Calculated properties

We ran GGA-PBEsol on TiTaAl4 [#74] (+1.5% [010] uniaxial strain) and found that its longest distance from Al to its first shell of neighbours is 2.932 Å and its mean transverse strain is -0.417 %.
We ran GGA-PBEsol on 3C-carborundum (+4.5% (001) biaxial strain) and found that its lowest optical phonon at the zone centre (negative if imaginary) is 728.5 cm⁻¹, its mean electronic relative permittivity is 7.325, its long-wavelength refractive index (mean over directions) is 2.706 and its birefringence (extraordinary less ordinary index) is -0.059. Experimentally, unstrained SiC (3C, F-43m) has an electronic permittivity of 6.38 (infrared transmission). Experimentally, unstrained SiC (α (4H or 6H)) has a size of the birefringence of 0.043 (single crystal, at 589 nm). Experimentally, unstrained SiC (β (zincblende), F-43m) has a refractive index of 2.63 (at 671 nm, lithium light).
We ran GGA-PBEsol on Mg4Cl5F3 [#215] and found that its formation energy is -2.11 eV per atom.
When alpha-cristobalite silicon(IV) oxide [#92] (+0.75% (001) biaxial strain) is calculated with GGA-PBEsol, the lattice constant a is 5.084 Å, the lattice constant c is 7.055 Å, the density is 2.189 g/cm³, the mean distance to the nearest neighbour is 1.620 Å, the shortest distance from Si to its first shell of neighbours is 1.620 Å and the longest distance from Si to its first shell of neighbours is 1.620 Å. Experimentally, unstrained SiO2 (low cristobalite, P41212) has a density of 2.3 g/cm³ (296 K). Experimentally, unstrained SiO2 (α-cristobalite, P41212) has a = 4.98, c = 6.95 Å.
When IrCuAl3 [#156] is calculated with PET-OMat-S (machine-learned potential), the volume is 15.6 Å³ per atom.
When GeSi7 [#215] is calculated with GGA-PBE, the shear modulus (Hill average) is 60.98 GPa, the Young's modulus (Hill average) is 147.7 GPa, the elastic constant C11 is 147.3 GPa, the elastic constant C12 is 54.25 GPa and the elastic constant C44 is 73.06 GPa.
When CdPtH6 [#148] is calculated with LDA, the volume is 8.6 Å³ per atom.
We ran rev-vdW-DF2 on Sb2RhCoO6 [#99] and found that its formation energy is -1.00 eV per atom.